Task: estimate the r²SCAN result for Na3AlF6 (sodium aluminum hexafluoride) in #71.
Answer: energy separation between the two highest valence bands 0.00 eV

Task: estimate the r²SCAN+rVV10 result for AgBr3CuTl in #11.
Answer: calculated direct band gap with SOC 1.96 eV

Task: estimate the r²SCAN result for C3In3Ta2Y4 in #15.
Answer: maximum ρλ over the transport axes 97.7 ×10⁻¹⁶ Ω m²

Q: What does r²SCAN+rVV10 give for C12H15Cl2NO4 in P-1?
A: The mean atomic volume is 9.3 A^3/atom.

Task: estimate the r²SCAN result for B4CrV in #71.
Answer: formation enthalpy -0.55 eV/atom

Q: What does r²SCAN give for AlTa6V in #200?
A: The tantalum 5d occupation number per atom is 4.1, the mean energy of the filled tantalum 5d states measured from the Fermi level is -1.85 eV, the vanadium 3d occupation number per atom is 3.8, the mean energy of the filled vanadium 3d states measured from the Fermi level is -1.24 eV, the aluminum 3p occupation number per atom is 2.5 and the mean energy of the filled aluminum 3p states measured from the Fermi level is -2.86 eV.

Q: What does r²SCAN give for La2PtZn3Al4 in P-4m2?
A: The lightness in the CIE L*a*b* color space is 80, the CIELAB a* is -1, the colour coordinate b* is 3 and the CIELAB chroma C* is 3.

Task: estimate the r²SCAN+rVV10 result for HgINa in #139.
Answer: Hg–Hg nearest-neighbor distance 3.12 angstrom and shortest Na–I bond length 3.12 angstrom

Task: estimate the r²SCAN+U result for CoFeLaO6Sr in #8.
Answer: zz component of the Fe electric-field-gradient tensor in its principal axis system -0.43 ×10²¹ V/m² and (Vxx − Vyy)/Vzz at the Fe site 0.55

Q: What does r²SCAN give for Hf2FeGe in P21/m?
A: The magnetization M is 0.00 μB/atom.

Task: estimate the r²SCAN result for CuSn6Y2 in #65.
Answer: calculated band gap 0.00 eV

Task: estimate the r²SCAN+U+rVV10 result for Mn(N2H5)Cl3·2H2O in P21/c.
Answer: magnetization M 0.00 μB/atom